* step in which adsorbed IrF6 and adsorbed Si react to give adsorbed IrF5 and adsorbed SiF on Ir(111): rev-vdW-DF2 breaking Ir-F bond distance at the TS 2.32 Å, d(F–Si) at the transition state for the incipient bond 2.35 Å, ν_imag of the transition state (magnitude, slab frozen) 149 cm^-1, net Bader charge of the adsorbate at the transition state -0.37 e, E_ZPE(TS) − E_ZPE(IS) -0.03 eV